Simulation summary

Crystal; Case; Theory; Remark; Fermi level above the amorphous In₂O₃ VBM at which charge states +3 and +2 have equal formation energy [eV]; Fermi level above the amorphous In₂O₃ VBM at which charge states +2 and +1 have equal formation energy [eV]
an In vacancy near the interface of amorphous HfO2 on amorphous In2O3; 3.0 Å into the amorphous In2O3 from interface 1; HISS; "one site in one model; a metastable level in HSE06; includes a wider rearrangement of the stack; a broken-symmetry spin state; the same calculation in HSE06 missed its lab check"; 1.36; 1.20